Formula	System	Method	Remark	Arrhenius activation energy of molecular desorption (250 °C) [eV]	Log10 of the rate constant of molecular desorption in s⁻¹ (150 °C)	Log10 of the rate constant of molecular desorption in s⁻¹ (250 °C)	Log10 of the rate constant of molecular desorption in s⁻¹ (350 °C)	Log10 of the rate constant of molecular desorption in s⁻¹ (450 °C)
aminated monoclinic HfO2(001) surface with 3.8 NH2 and 3.8 OH groups per nm² (all in bridging sites)	HfCl4 adsorbed, 1.06 nm² supercell	transition-state theory on optB88-vdW//r2SCAN+rVV10	not checked against measurements; the slab has a lower form	2.05	-7.0	-2.3	0.8	3.1